1. orthorhombic B2 Ga1 P3 (space group Imm2): PBEsol wavenumber of the lowest-lying optical phonon at the Brillouin zone centre (negative if imaginary) 135.6 cm⁻¹
2. Co5Al2 (space group R-3m): r²SCAN (remark: doubtful) wavenumber of the lowest-lying optical phonon at the Brillouin zone centre (negative if imaginary) 152.5 cm⁻¹
3. CrMoPd8 (space group P4/m): PBEsol (remark: not the ground state) wavenumber of the lowest-lying optical phonon at the Brillouin zone centre (negative if imaginary) 112.1 cm⁻¹
4. orthorhombic Rb2LiBi intermetallic (space group Cmcm), +2% (001) biaxial strain: PET-OMat-S (machine-learned potential) wavenumber of the lowest-lying optical phonon at the Brillouin zone centre (negative if imaginary) 34.55 cm⁻¹